zircon-type LuVO4 was studied in DFT-r2SCAN, where its rms displacement along one axis at 298 K (Lu) equals 0.068 Å, its rms displacement along one axis at 298 K (V) equals 0.065 Å and its rms displacement along one axis at 298 K (O) equals 0.094 Å.